Simulation summary

Formula	Case	Functional	Remark	Result
Mo:MgZnO2 (Pmc2₁) at [Mo] = 6.6×10²⁰ cm⁻³, i.e. 3.12% of the Zn sites	ordered alloy, periodic array of neutral dopants, at the undoped r2SCAN lattice, site symmetry 1, no spin-orbit coupling	r2SCAN meta-GGA	the same calculation in HSE06 missed its lab check; another form is close in energy, and other methods may prefer it	computed change in the band gap (undoped host with as many electrons in jellium) -0.014 eV; rise of the absorption edge (undoped host with as many electrons in jellium) 0.747 eV; optical effective mass (undoped host with as many electrons in jellium) 0.438 m_e; unscreened plasma energy (undoped host with as many electrons in jellium) 1.44 eV
Si0.5Ge0.5(100)-(2×1), with one H on each dimer atom	etch step (*Ge)2(*SiH)Ge• + CH3F(g) → (*Ge)2(*SiH)GeF + CH3(g) (the dangling bond taking F from CH3F), 1.22 nm² cell	transition-state theory on HSE06-D3(BJ)//r²SCAN+rVV10 with a ωB97M-V cluster correction	r2SCAN+rVV10 missed its lab check on barriers; one random arrangement of the alloy; semilocal DFT tends to lower or remove radicals' barriers	log10 of the rate of crossing the barrier in s⁻¹ (from the gas at 1 Torr, per free site, 25 °C) -16.1; log10 of the rate of crossing the barrier in s⁻¹ (from the gas at 1 Torr, per free site, 250 °C) -7.4; log10 of the rate of crossing the barrier in s⁻¹ (from the gas at 1 Torr, per free site, 600 °C) -2.4; log10 of the rate constant of crossing the barrier in s⁻¹ (from the adsorbed state, 25 °C) -9.8; log10 of the rate constant of crossing the barrier in s⁻¹ (from the adsorbed state, 250 °C) 0.0
B solute at the Σ5 (310)[001] STGB in bcc W	1.26 solutes per nm² of boundary	r2SCAN meta-GGA	this method missed its lab check	segregation energy from its most stable site in bulk W (negative if bound) (most stable site) -4.27 eV
reaction Ni(CH2CHCH2)Cp(g) + 3 Al(CH3)3(g) → NiAl(s) + Al(CH3)2Cp(g) + Al(CH2CHCH2)(CH3)2(g) + 5 CH3(g)	-	ωB97M-V with measured sublimation enthalpies and rev-vdW-DF2's formation energy of the solid	this method missed its lab check	reaction enthalpy at 298 K 6.00 eV
hydrogen interstitial close to the amorphous HfO2/amorphous SiO2 interface	depth of 3.4 Å in amorphous SiO2 from interface 1, 1 O neighbor(s) in charge state +1, 1 Si neighbor(s) in charge state -1	HSE06 hybrid DFT	one site in one model; this method missed its lab check	transition level above valence band of amorphous HfO2 (+1/-1) 3.68 eV; transition level below conduction band of amorphous HfO2 (+1/-1) 1.88 eV; transition level above valence band of amorphous SiO2 (+1/-1) 4.47 eV; transition level below conduction band of amorphous SiO2 (+1/-1) 3.01 eV
amorphous oxide with a metal composition of In:Ga:Zn = 1:4:1	O atom (neighbours Ga at 1.84 Å (which has 4 O), Zn at 1.99 Å (4 O), In at 2.11 Å (6 O); 2.58 Å from the defect) at an O vacancy (charge 0; the missing O was bonded to 2 Ga and 1 Zn; nearest metals Ga at 1.5 Å, Ga at 1.6 Å, Zn at 2.2 Å, Zn at 3.6 Å and Zn at 3.6 Å), convolved with a 1 eV broadening function, energies calibrated on the observed peak of ZnO	LAK with a full core hole on r²SCAN geometries	such values missed their lab check; a learned potential made the glass	onset of the O K-edge absorption (where the cross-section reaches 0.25 Mb) 531.81 eV; centroid of the O K-edge absorption (over 528 to 548 eV) 538.52 eV; peak energy of the O K-edge absorption (1st of 4 peaks) 533.7 eV; peak energy of the O K-edge absorption (2nd of 4 peaks) 536.3 eV; peak energy of the O K-edge absorption (3rd of 4 peaks) 540.0 eV; peak energy of the O K-edge absorption (4th of 4 peaks) 545.6 eV
antiparallel two-layer stack with the lower GaS layer on AbbA sites and the upper MgCl2 layer on CbA sites	stacking sequence read from the bottom up, capital letters denote anions, lattice-matched by strain	r²SCAN+rVV10	not checked against measurements	valence band maximum relative to the vacuum above (at 0.25 of the way from Γ to K) -6.339 eV; share of the valence band maximum on layer 1 from the bottom 98 %; share of the valence band maximum on layer 2 from the bottom 2 %; conduction band minimum relative to the vacuum above (at M) -3.627 eV; share of the conduction band minimum on layer 1 from the bottom 100 %; share of the conduction band minimum on layer 2 from the bottom 0.00 %
dissociation of adsorbed Ir(CH2CHCH2)3 into adsorbed Ir(CH2CHCH2)2(CH2CHCH) and H on O-precovered Ir(211) (7.7 O atoms per nm²)	supercell area of 1.82 nm²	harmonic transition-state theory on rev-vdW-DF2	this method missed its lab check on clean surfaces' barriers; may be too fast, as any rise to the separated fragments isn't counted	log10 of the forward rate constant in s⁻¹ (200 °C) 6.1; log10 of the forward rate constant in s⁻¹ (300 °C) 7.0; log10 of the forward rate constant in s⁻¹ (400 °C) 7.7; log10 of the reaction probability per collision from the gas (300 °C, if the layer doesn't block it) 0.0
hydroxylated (-111) face of monoclinic-phase HfO2 with singly coordinated OH at 2.3 nm⁻² and bridging OH at 2.3 nm⁻²	band of the antisymmetric Mo-O stretch of O bonded to Hf and Mo (2 modes per cell) at the reacting site before the step O-H* + O-MoO2Cl* → (O)2MoO2* + HCl (earlier: MoO2Cl2 binds at O-H and loses Cl as HCl), 1.3 nm² surface cell	rev-vdW-DF2	such values missed their lab check in r2SCAN+rVV10; other bonds also changed, which the equation doesn't show	harmonic wavenumber (intensity-weighted mean) 799 cm-1
hydroxylated (001) face of monoclinic-phase ZrO2 bearing 7.5 bridging OH groups per square nanometer	Hf atom (in C7H12HfNO; bonded to O, N and 5 C, and to 3 O of the surface) of the adsorbed product of the step O-Hf(C5H5)(NMe2)2* + H2O → O-Hf(C5H5)(NMe2)(OH)* + HNMe2 (earlier: HfCp(NMe2)3 binds at O-H and loses NMe2 as HNMe2), θ = 0.93 nm⁻²	r²SCAN+rVV10	the product may have lower forms	height above the adsorbate-free surface's top heavy atom 1.1 Å
rutile SnO2	V_Sn, M_tot = 0 μ_B at q = 0, M_tot = 1 μ_B at q = -1, metastable state at q = 0	HSE06 hybrid DFT	the same atoms are lower as another defect; one vibration describes it poorly; from an extrapolated curve; such values missed their lab check	Huang Rhys factor (charge 0, from the geometry of charge -1) 23; Huang Rhys factor (charge -1, from the geometry of charge 0) 100
Si dangling bond (backed by two C and one N) with P substituted for the Si, near the interface of nitrided SiO2 on 4H-SiC(11-20)	depth 0.7 Å in 4H-SiC, interface 1	HSE06 hybrid DFT	one site in one model; this method missed its lab check	isotropic P-31 hyperfine coupling of the atom with the most spin (charge state -1) 319.8 MHz